Computed values

With r2SCAN, we obtain for monoclinic Y5Ru2 [#15] a spin polarisation of the current, negative for the minority spin of 0.0 %, a lowest plasma frequency of any direction of 1.54 eV, a highest plasma frequency of any direction of 1.93 eV, a resistivity times mean free path of 34.0 10⁻¹⁶ Ω m², a resistivity times mean free path, along the best axis of 30.3 10⁻¹⁶ Ω m² and a resistivity times mean free path, along the worst axis of 43.2 10⁻¹⁶ Ω m².
Calculations on hexagonal LuMnC2 [#194] (without spin polarization) with r2SCAN yield a formation energy of -0.18 eV per atom.